First-principles data

Task: estimate the PBE+U result for KBiV2O6 (P4mm).
Answer: unit-cell parameter a 5.414 Å and lattice parameter c 4.927 Å

Task: estimate the PBE result for Ti2SiGe (Pmmm) (+2.4% biaxial strain in the (100) plane).
Answer: unit-cell parameter a 3.588 Å, unit-cell parameter b 3.882 Å, lattice parameter c 4.553 Å, mass density 5.143 g/cm³, mean nearest-neighbor separation 2.643 Å and distance from silicon to the closest atom in its first coordination shell 2.643 Å

Q: What does PBE give for MgZn$_{2}$O$_{3}$ (Imm2) ((001)-plane biaxial strain: +1%)?
A: The unit-cell parameter a is 3.310 Å, the unit-cell parameter b is 9.897 Å, the lattice parameter c is 4.529 Å, the mass density is 4.545 g/cm³, the mean nearest-neighbor separation is 1.994 Å and the distance from magnesium to the closest atom in its first coordination shell is 1.984 Å.

Q: What does PBEsol give for Ba$_{2}$TiTe$_{4}$ (I4/mmm)?
A: The unit-cell parameter a is 5.270 Å, the lattice parameter c is 17.37 Å, the mass density is 5.734 g/cm³ and the mean nearest-neighbor separation is 2.908 Å.